delta′-Ti2N
functional: PBE
DOS near E_F (about ±0.2 eV): 0.421 states/eV per atom

Ag6AlSb (Pmm2)
functional: PBE
DOS near E_F (about ±0.2 eV): 0.282 states/eV per atom

MnNi3 (P-6m2)
functional: PBEsol
volumetric mass density: 9.274 g/cc
mean nearest-neighbour distance: 2.421 Å
cell parameter a: 2.447 Å
c: 7.975 Å
⟨d_NN⟩ (Ni site, 12-fold coordination): 2.451 Å

SnVGe2 (P-4m2), on the lattice of SnSiGe2
functional: HSE06
largest on-site spin moment: 1.444 Bohr magnetons